Simulation summary

## a shorted capacitor of polar (Pca21) ZrO2 (001) between Mo(110) electrodes, 8 cation planes thick, bcc Mo strained to fit the film, abrupt single-domain model, polarization counted from cubic fluorite, with 1/2 O added and 1/2 H added for each outermost cation at its top interface, polarized toward the top interface
PBEsol with a finer k-mesh on r2SCAN+rVV10 geometries results
remark: not checked against measurements; includes any change in the interface's reconstruction
hydroxylation energy of the stoichiometric interface relative to O2 and H2 at 0 K, uncorrected: -4.61 eV per OH added